Relaxed structures from a DFT study of Cd on Zn's site at the threading edge (a-type) dislocation in ZnO (P63mc)

They can include metastable forms and reference structures, such as a clean host or a free molecule. Learned potentials proposed many of the starting structures, and made any amorphous part.

The defect in the perfect supercell (CdO336Zn335), relaxed in r2SCAN:
672
Lattice="17.7938 -19.6126 0 21.0291 19.6126 0 0 0 10.4225" pbc="T T T"
O 16.177 -14.937 1.97
O 19.41 -14.937 1.97
O 22.65 -14.941 1.965
O 11.32 -12.14 1.967
O 14.551 -12.134 1.968
O 17.794 -12.135 1.962
O 21.037 -12.134 1.968
O 24.268 -12.139 1.967
O 9.704 -9.339 1.967
O 12.937 -9.335 1.967
O 16.175 -9.336 1.965
O 19.413 -9.335 1.965
O 22.651 -9.334 1.967
O 25.884 -9.338 1.967
O 8.088 -6.539 1.966
O 11.322 -6.535 1.966
O 14.558 -6.535 1.966
O 17.794 -6.535 1.966
O 21.03 -6.535 1.966
O 24.267 -6.535 1.966
O 27.5 -6.537 1.966
O 30.734 -6.54 1.967
O 6.472 -3.738 1.966
O 9.706 -3.735 1.966
O 12.941 -3.735 1.966
O 16.177 -3.734 1.966
O 19.412 -3.734 1.966
O 22.647 -3.734 1.966
O 25.882 -3.735 1.966
O 29.116 -3.736 1.966
O 32.35 -3.739 1.966
O 1.623 -0.937 1.97
O 4.857 -0.937 1.963
O 8.091 -0.934 1.966
O 11.325 -0.933 1.966
O 14.56 -0.933 1.966
O 17.794 -0.933 1.966
O 21.029 -0.933 1.966
O 24.263 -0.933 1.967
O 27.497 -0.934 1.966
O 30.731 -0.934 1.966
O 33.965 -0.937 1.963
O 37.199 -0.937 1.97
O 3.24 1.864 1.97
O 6.48 1.871 1.968
O 9.712 1.869 1.967
O 12.944 1.869 1.967
O 16.178 1.868 1.967
O 19.412 1.868 1.967
O 22.645 1.868 1.967
O 25.878 1.868 1.967
O 29.111 1.869 1.967
O 32.343 1.87 1.968
O 35.583 1.864 1.97
O 8.092 4.672 1.967
O 11.326 4.67 1.967
O 14.56 4.67 1.967
O 17.794 4.669 1.967
O 21.029 4.669 1.967
O 24.262 4.669 1.967
O 27.497 4.67 1.967
O 30.731 4.671 1.967
O 33.966 4.672 1.965
O 9.708 7.472 1.967
O 12.942 7.47 1.967
O 16.177 7.47 1.967
O 19.411 7.47 1.967
O 22.646 7.47 1.968
O 25.88 7.47 1.967
O 29.115 7.471 1.967
O 11.324 10.273 1.967
O 14.559 10.27 1.967
O 17.794 10.27 1.967
O 21.029 10.27 1.968
O 24.263 10.27 1.968
O 27.499 10.271 1.967
O 16.175 13.069 1.967
O 19.411 13.071 1.967
O 22.646 13.071 1.968
O 25.883 13.069 1.968
O 17.792 15.866 1.969
O 21.029 15.872 1.966
O 24.266 15.867 1.969
O 17.794 -17.745 2.154
Zn 14.557 -15.876 2.586
Zn 21.031 -15.876 2.586
Zn 17.794 -15.845 2.64
Zn 12.937 -13.074 2.595
Zn 16.173 -13.062 2.59
Zn 19.415 -13.062 2.59
Zn 22.651 -13.073 2.595
Zn 11.322 -10.272 2.594
Zn 14.556 -10.265 2.594
Zn 17.794 -10.268 2.591
Zn 21.032 -10.265 2.594
Zn 24.266 -10.271 2.594
Zn 27.5 -10.273 2.594
Zn 9.706 -7.471 2.594
Zn 12.94 -7.467 2.594
Zn 16.176 -7.468 2.593
Zn 19.412 -7.468 2.593
Zn 22.648 -7.467 2.594
Zn 25.883 -7.47 2.594
Zn 29.116 -7.472 2.594
Zn 4.857 -4.676 2.595
Zn 8.09 -4.671 2.593
Zn 11.324 -4.668 2.594
Zn 14.559 -4.668 2.593
Zn 17.794 -4.668 2.593
Zn 21.029 -4.668 2.594
Zn 24.264 -4.668 2.594
Zn 27.499 -4.67 2.594
Zn 30.732 -4.672 2.593
Zn 3.244 -1.877 2.591
Zn 6.475 -1.87 2.592
Zn 9.708 -1.868 2.593
Zn 12.943 -1.867 2.594
Zn 16.177 -1.867 2.594
Zn 19.412 -1.867 2.594
Zn 22.646 -1.867 2.594
Zn 25.88 -1.867 2.594
Zn 29.114 -1.869 2.593
Zn 32.348 -1.871 2.592
Zn 35.578 -1.877 2.591
Zn 1.645 0.918 2.64
Zn 4.865 0.931 2.59
Zn 8.096 0.933 2.594
Zn 11.328 0.934 2.594
Zn 14.561 0.934 2.594
Zn 17.795 0.934 2.594
Zn 21.028 0.934 2.595
Zn 24.262 0.934 2.595
Zn 27.495 0.934 2.595
Zn 30.727 0.932 2.594
Zn 33.958 0.93 2.59
Zn 37.178 0.918 2.64
Zn 6.474 3.739 2.595
Zn 9.708 3.737 2.594
Zn 12.943 3.736 2.595
Zn 16.177 3.736 2.595
Zn 19.411 3.735 2.595
Zn 22.646 3.735 2.595
Zn 25.88 3.736 2.595
Zn 29.114 3.736 2.594
Zn 32.349 3.738 2.595
Zn 8.091 6.539 2.594
Zn 11.325 6.537 2.595
Zn 14.559 6.537 2.595
Zn 17.794 6.536 2.595
Zn 21.029 6.536 2.595
Zn 24.263 6.537 2.595
Zn 27.498 6.537 2.595
Zn 30.732 6.538 2.595
Zn 12.941 9.338 2.595
Zn 16.176 9.337 2.595
Zn 19.411 9.337 2.595
Zn 22.646 9.337 2.595
Zn 25.881 9.338 2.595
Zn 29.117 9.338 2.595
Zn 14.556 12.137 2.595
Zn 17.793 12.138 2.595
Zn 21.029 12.137 2.595
Zn 24.264 12.138 2.595
Zn 27.501 12.138 2.595
Zn 16.171 14.936 2.595
Zn 19.412 14.938 2.596
Zn 22.646 14.938 2.596
Zn 21.029 17.742 2.587
O 14.551 -15.873 4.564
O 17.794 -15.862 4.618
O 21.036 -15.873 4.564
O 12.938 -13.073 4.573
O 16.173 -13.064 4.567
O 19.415 -13.064 4.567
O 22.65 -13.072 4.573
O 11.322 -10.272 4.572
O 14.556 -10.267 4.571
O 17.794 -10.268 4.57
O 21.032 -10.266 4.571
O 24.266 -10.271 4.572
O 27.5 -10.273 4.572
O 9.706 -7.471 4.572
O 12.94 -7.468 4.572
O 16.176 -7.468 4.571
O 19.412 -7.468 4.571
O 22.648 -7.467 4.572
O 25.882 -7.471 4.572
O 29.116 -7.472 4.572
O 4.857 -4.675 4.572
O 8.09 -4.671 4.571
O 11.324 -4.668 4.572
O 14.559 -4.668 4.571
O 17.794 -4.667 4.571
O 21.029 -4.667 4.572
O 24.264 -4.668 4.572
O 27.498 -4.67 4.572
O 30.732 -4.672 4.571
O 3.243 -1.876 4.568
O 6.474 -1.87 4.57
O 9.708 -1.868 4.571
O 12.943 -1.867 4.572
O 16.177 -1.867 4.572
O 19.412 -1.867 4.572
O 22.646 -1.867 4.572
O 25.88 -1.867 4.572
O 29.114 -1.869 4.571
O 32.348 -1.871 4.57
O 35.58 -1.877 4.568
O 1.63 0.926 4.618
O 4.864 0.931 4.567
O 8.095 0.933 4.572
O 11.327 0.934 4.572
O 14.561 0.934 4.572
O 17.795 0.934 4.572
O 21.028 0.934 4.572
O 24.262 0.934 4.572
O 27.495 0.934 4.572
O 30.728 0.932 4.572
O 33.959 0.931 4.567
O 37.193 0.926 4.618
O 6.474 3.737 4.573
O 9.708 3.736 4.572
O 12.943 3.736 4.572
O 16.177 3.736 4.573
O 19.411 3.736 4.573
O 22.646 3.736 4.573
O 25.88 3.736 4.573
O 29.114 3.736 4.572
O 32.349 3.737 4.573
O 8.09 6.539 4.572
O 11.324 6.537 4.573
O 14.559 6.537 4.573
O 17.794 6.537 4.573
O 21.029 6.537 4.573
O 24.263 6.537 4.573
O 27.498 6.537 4.573
O 30.733 6.538 4.573
O 12.941 9.338 4.573
O 16.176 9.338 4.573
O 19.411 9.337 4.573
O 22.646 9.338 4.573
O 25.881 9.338 4.573
O 29.117 9.339 4.573
O 14.556 12.138 4.573
O 17.793 12.138 4.573
O 21.029 12.138 4.573
O 24.264 12.138 4.573
O 27.501 12.138 4.573
O 16.172 14.937 4.572
O 19.411 14.938 4.573
O 22.647 14.939 4.574
O 21.029 17.736 4.564
Zn 17.794 -17.745 5.208
Zn 16.159 -14.93 5.198
Zn 19.429 -14.929 5.198
Zn 22.651 -14.94 5.202
Zn 11.321 -12.139 5.2
Zn 14.554 -12.134 5.197
Zn 17.794 -12.137 5.198
Zn 21.034 -12.134 5.197
Zn 24.267 -12.138 5.2
Zn 9.704 -9.339 5.2
Zn 12.938 -9.335 5.199
Zn 16.176 -9.336 5.198
Zn 19.412 -9.336 5.198
Zn 22.65 -9.335 5.199
Zn 25.884 -9.338 5.2
Zn 8.088 -6.538 5.199
Zn 11.322 -6.536 5.199
Zn 14.559 -6.535 5.199
Zn 17.794 -6.535 5.198
Zn 21.03 -6.535 5.199
Zn 24.266 -6.535 5.199
Zn 27.5 -6.537 5.199
Zn 30.734 -6.539 5.199
Zn 6.472 -3.737 5.199
Zn 9.706 -3.735 5.199
Zn 12.942 -3.735 5.199
Zn 16.177 -3.735 5.199
Zn 19.412 -3.734 5.199
Zn 22.647 -3.735 5.199
Zn 25.882 -3.735 5.199
Zn 29.116 -3.736 5.199
Zn 32.35 -3.738 5.199
Zn 1.62 -0.956 5.198
Zn 37.202 -0.956 5.198
Zn 4.856 -0.936 5.198
Zn 8.091 -0.935 5.198
Zn 11.325 -0.934 5.199
Zn 14.56 -0.933 5.199
Zn 17.794 -0.933 5.199
Zn 21.029 -0.933 5.2
Zn 24.263 -0.934 5.2
Zn 27.498 -0.934 5.199
Zn 30.732 -0.935 5.198
Zn 33.966 -0.936 5.198
Zn 3.255 1.876 5.198
Zn 6.479 1.869 5.198
Zn 9.711 1.869 5.199
Zn 12.944 1.868 5.2
Zn 16.178 1.868 5.2
Zn 19.411 1.868 5.2
Zn 22.645 1.868 5.2
Zn 25.879 1.868 5.2
Zn 29.112 1.868 5.199
Zn 32.344 1.868 5.198
Zn 35.567 1.876 5.197
Zn 8.092 4.671 5.2
Zn 11.325 4.67 5.2
Zn 14.56 4.669 5.2
Zn 17.794 4.669 5.2
Zn 21.029 4.669 5.2
Zn 24.263 4.669 5.2
Zn 27.497 4.67 5.2
Zn 30.731 4.67 5.2
Zn 33.965 4.672 5.202
Zn 9.708 7.472 5.2
Zn 12.942 7.471 5.2
Zn 16.177 7.47 5.2
Zn 19.411 7.47 5.2
Zn 22.646 7.47 5.201
Zn 25.881 7.47 5.2
Zn 29.115 7.471 5.2
Zn 11.324 10.273 5.2
Zn 14.558 10.271 5.2
Zn 17.794 10.271 5.201
Zn 21.029 10.271 5.201
Zn 24.264 10.271 5.201
Zn 27.499 10.271 5.2
Zn 16.174 13.07 5.2
Zn 19.411 13.071 5.201
Zn 22.647 13.071 5.201
Zn 25.883 13.07 5.2
Zn 17.79 15.869 5.198
Zn 21.029 15.871 5.202
Zn 24.268 15.869 5.198
O 17.794 -17.745 7.212
O 16.154 -14.926 7.171
O 19.434 -14.926 7.171
O 22.654 -14.939 7.18
O 11.319 -12.138 7.178
O 14.551 -12.132 7.175
O 17.794 -12.137 7.176
O 21.037 -12.131 7.175
O 24.269 -12.137 7.178
O 9.703 -9.338 7.178
O 12.936 -9.334 7.176
O 16.175 -9.335 7.176
O 19.413 -9.335 7.176
O 22.651 -9.333 7.177
O 25.884 -9.337 7.178
O 8.088 -6.538 7.177
O 11.322 -6.535 7.177
O 14.558 -6.535 7.177
O 17.794 -6.535 7.176
O 21.03 -6.535 7.177
O 24.267 -6.534 7.177
O 27.5 -6.537 7.177
O 30.734 -6.539 7.177
O 6.472 -3.738 7.176
O 9.706 -3.735 7.177
O 12.941 -3.735 7.177
O 16.177 -3.734 7.177
O 19.412 -3.734 7.177
O 22.647 -3.734 7.177
O 25.882 -3.735 7.177
O 29.116 -3.736 7.177
O 32.35 -3.739 7.176
O 1.62 -0.962 7.171
O 37.202 -0.962 7.171
O 4.856 -0.936 7.176
O 8.091 -0.934 7.176
O 11.326 -0.934 7.177
O 14.56 -0.933 7.177
O 17.794 -0.933 7.178
O 21.029 -0.933 7.178
O 24.263 -0.933 7.178
O 27.497 -0.934 7.177
O 30.731 -0.935 7.176
O 33.967 -0.936 7.176
O 3.261 1.879 7.17
O 6.482 1.87 7.175
O 9.713 1.869 7.177
O 12.945 1.869 7.177
O 16.178 1.868 7.178
O 19.412 1.868 7.178
O 22.645 1.868 7.178
O 25.878 1.868 7.178
O 29.11 1.869 7.177
O 32.34 1.869 7.175
O 35.562 1.879 7.171
O 8.093 4.672 7.178
O 11.327 4.67 7.178
O 14.56 4.67 7.178
O 17.794 4.669 7.178
O 21.028 4.669 7.178
O 24.262 4.669 7.178
O 27.496 4.67 7.178
O 30.729 4.671 7.178
O 33.963 4.673 7.18
O 9.709 7.473 7.178
O 12.942 7.47 7.178
O 16.177 7.47 7.178
O 19.411 7.47 7.178
O 22.646 7.47 7.178
O 25.88 7.47 7.178
O 29.114 7.471 7.178
O 11.324 10.273 7.178
O 14.558 10.27 7.178
O 17.794 10.27 7.178
O 21.029 10.27 7.178
O 24.264 10.27 7.179
O 27.499 10.27 7.178
O 16.174 13.068 7.177
O 19.411 13.069 7.178
O 22.647 13.069 7.179
O 25.883 13.068 7.177
O 17.789 15.865 7.175
O 21.029 15.868 7.181
O 24.268 15.866 7.175
Zn 14.552 -15.873 7.812
Zn 21.035 -15.873 7.812
Zn 17.794 -15.841 7.759
Zn 12.938 -13.071 7.803
Zn 16.171 -13.061 7.806
Zn 19.417 -13.061 7.806
Zn 22.65 -13.07 7.803
Zn 11.322 -10.271 7.805
Zn 14.556 -10.265 7.803
Zn 17.794 -10.268 7.803
Zn 21.032 -10.265 7.803
Zn 24.266 -10.27 7.805
Zn 27.5 -10.273 7.805
Zn 9.706 -7.471 7.805
Zn 12.94 -7.467 7.804
Zn 16.176 -7.468 7.804
Zn 19.412 -7.468 7.804
Zn 22.648 -7.467 7.804
Zn 25.882 -7.47 7.805
Zn 29.116 -7.472 7.805
Zn 4.858 -4.676 7.804
Zn 8.09 -4.671 7.805
Zn 11.324 -4.668 7.804
Zn 14.559 -4.668 7.804
Zn 17.794 -4.668 7.804
Zn 21.029 -4.667 7.805
Zn 24.264 -4.667 7.805
Zn 27.498 -4.67 7.805
Zn 30.732 -4.672 7.805
Zn 3.244 -1.879 7.806
Zn 6.475 -1.87 7.803
Zn 9.708 -1.868 7.804
Zn 12.943 -1.867 7.805
Zn 16.177 -1.867 7.805
Zn 19.412 -1.867 7.805
Zn 22.646 -1.867 7.805
Zn 25.88 -1.867 7.805
Zn 29.114 -1.869 7.805
Zn 32.348 -1.871 7.804
Zn 35.578 -1.88 7.806
Zn 1.649 0.916 7.759
Zn 4.867 0.932 7.806
Zn 8.097 0.933 7.803
Zn 11.328 0.934 7.805
Zn 14.561 0.934 7.805
Zn 17.795 0.934 7.805
Zn 21.028 0.934 7.806
Zn 24.262 0.934 7.805
Zn 27.495 0.933 7.805
Zn 30.726 0.932 7.804
Zn 33.956 0.931 7.806
Zn 37.174 0.916 7.759
Zn 6.476 3.736 7.804
Zn 9.709 3.736 7.805
Zn 12.943 3.736 7.805
Zn 16.177 3.735 7.806
Zn 19.411 3.735 7.806
Zn 22.645 3.735 7.806
Zn 25.88 3.736 7.806
Zn 29.113 3.736 7.805
Zn 32.347 3.736 7.804
Zn 8.091 6.539 7.805
Zn 11.325 6.537 7.805
Zn 14.559 6.537 7.806
Zn 17.794 6.536 7.806
Zn 21.029 6.536 7.806
Zn 24.263 6.537 7.806
Zn 27.498 6.537 7.806
Zn 30.733 6.538 7.805
Zn 12.94 9.338 7.806
Zn 16.176 9.337 7.806
Zn 19.411 9.337 7.806
Zn 22.646 9.337 7.806
Zn 25.882 9.338 7.806
Zn 29.117 9.338 7.805
Zn 14.556 12.137 7.805
Zn 17.792 12.137 7.806
Zn 21.029 12.137 7.806
Zn 24.265 12.137 7.806
Zn 27.502 12.138 7.805
Zn 16.171 14.936 7.804
Zn 19.409 14.937 7.804
Zn 22.649 14.938 7.804
Zn 21.029 17.737 7.813
O 17.794 -15.69 9.721
O 1.78 0.84 9.721
O 37.043 0.84 9.722
O 14.555 -15.875 9.793
O 21.033 -15.875 9.793
O 12.934 -13.07 9.783
O 22.654 -13.069 9.783
O 16.159 -13.028 9.781
O 19.429 -13.028 9.781
O 11.321 -10.271 9.783
O 14.551 -10.254 9.781
O 17.794 -10.257 9.78
O 21.037 -10.253 9.781
O 24.268 -10.27 9.783
O 27.501 -10.273 9.783
O 9.707 -7.472 9.783
O 12.939 -7.463 9.782
O 16.176 -7.463 9.782
O 19.413 -7.463 9.782
O 22.65 -7.462 9.782
O 25.883 -7.47 9.783
O 29.115 -7.473 9.783
O 4.865 -4.686 9.782
O 8.093 -4.673 9.783
O 11.325 -4.667 9.782
O 14.559 -4.666 9.782
O 17.794 -4.666 9.782
O 21.03 -4.666 9.783
O 24.264 -4.666 9.783
O 27.497 -4.67 9.783
O 30.729 -4.675 9.783
O 3.267 -1.907 9.782
O 6.484 -1.876 9.781
O 9.712 -1.869 9.782
O 12.944 -1.867 9.783
O 16.178 -1.866 9.783
O 19.412 -1.866 9.783
O 22.645 -1.866 9.783
O 25.879 -1.867 9.783
O 29.11 -1.87 9.783
O 32.338 -1.876 9.781
O 35.556 -1.908 9.782
O 4.902 0.926 9.782
O 8.109 0.932 9.781
O 11.333 0.933 9.783
O 14.563 0.934 9.783
O 17.795 0.934 9.783
O 21.028 0.934 9.783
O 24.26 0.934 9.783
O 27.49 0.933 9.783
O 30.713 0.931 9.781
O 33.92 0.925 9.782
O 6.478 3.739 9.783
O 9.711 3.737 9.784
O 12.944 3.736 9.784
O 16.177 3.736 9.784
O 19.411 3.735 9.784
O 22.645 3.735 9.784
O 25.879 3.736 9.784
O 29.112 3.737 9.784
O 32.344 3.739 9.783
O 8.093 6.54 9.783
O 11.325 6.538 9.784
O 14.56 6.537 9.784
O 17.794 6.536 9.784
O 21.029 6.536 9.784
O 24.263 6.536 9.784
O 27.497 6.537 9.784
O 30.731 6.539 9.783
O 12.94 9.336 9.784
O 16.176 9.336 9.784
O 19.411 9.336 9.784
O 22.646 9.336 9.784
O 25.881 9.337 9.784
O 29.117 9.338 9.783
O 14.553 12.133 9.783
O 17.793 12.135 9.784
O 21.029 12.135 9.784
O 24.265 12.136 9.784
O 27.504 12.134 9.783
O 16.163 14.925 9.782
O 19.41 14.934 9.783
O 22.647 14.934 9.783
O 21.029 17.74 9.794
Cd 17.794 -17.745 10.396
Zn 16.15 -14.89 10.412
Zn 19.437 -14.89 10.412
Zn 22.657 -14.937 10.409
Zn 11.317 -12.138 10.411
Zn 14.539 -12.116 10.413
Zn 17.794 -12.126 10.405
Zn 21.049 -12.116 10.413
Zn 24.271 -12.137 10.411
Zn 9.703 -9.338 10.411
Zn 12.933 -9.329 10.411
Zn 16.174 -9.331 10.409
Zn 19.414 -9.331 10.409
Zn 22.655 -9.328 10.411
Zn 25.885 -9.337 10.411
Zn 8.089 -6.54 10.411
Zn 11.321 -6.534 10.411
Zn 14.558 -6.533 10.41
Zn 17.794 -6.533 10.41
Zn 21.031 -6.533 10.41
Zn 24.268 -6.533 10.411
Zn 27.5 -6.537 10.411
Zn 30.733 -6.541 10.411
Zn 6.475 -3.741 10.41
Zn 9.707 -3.735 10.41
Zn 12.942 -3.734 10.41
Zn 16.177 -3.734 10.41
Zn 19.412 -3.734 10.41
Zn 22.647 -3.734 10.411
Zn 25.882 -3.734 10.411
Zn 29.114 -3.737 10.41
Zn 32.347 -3.742 10.41
Zn 1.65 -0.983 10.412
Zn 37.172 -0.983 10.413
Zn 4.865 -0.941 10.405
Zn 8.095 -0.935 10.409
Zn 11.327 -0.934 10.41
Zn 14.561 -0.933 10.411
Zn 17.794 -0.933 10.411
Zn 21.029 -0.933 10.411
Zn 24.263 -0.933 10.411
Zn 27.496 -0.934 10.411
Zn 30.727 -0.936 10.409
Zn 33.957 -0.942 10.405
Zn 3.294 1.864 10.412
Zn 6.502 1.873 10.413
Zn 9.72 1.87 10.412
Zn 12.947 1.869 10.411
Zn 16.179 1.868 10.411
Zn 19.411 1.868 10.411
Zn 22.644 1.868 10.412
Zn 25.876 1.869 10.412
Zn 29.103 1.87 10.412
Zn 32.321 1.872 10.413
Zn 35.529 1.864 10.412
Zn 8.095 4.674 10.411
Zn 11.328 4.671 10.411
Zn 14.561 4.669 10.412
Zn 17.794 4.669 10.412
Zn 21.028 4.669 10.412
Zn 24.262 4.669 10.412
Zn 27.495 4.67 10.412
Zn 30.728 4.673 10.411
Zn 33.96 4.675 10.409
Zn 9.71 7.473 10.411
Zn 12.942 7.47 10.412
Zn 16.177 7.469 10.412
Zn 19.411 7.469 10.412
Zn 22.646 7.469 10.412
Zn 25.88 7.47 10.412
Zn 29.114 7.471 10.412
Zn 11.324 10.273 10.411
Zn 14.557 10.268 10.412
Zn 17.794 10.268 10.412
Zn 21.029 10.268 10.412
Zn 24.264 10.269 10.412
Zn 27.5 10.268 10.412
Zn 16.171 13.062 10.412
Zn 19.411 13.066 10.412
Zn 22.646 13.067 10.412
Zn 25.886 13.062 10.412
Zn 17.782 15.847 10.413
Zn 24.275 15.847 10.413
Zn 21.029 15.864 10.41
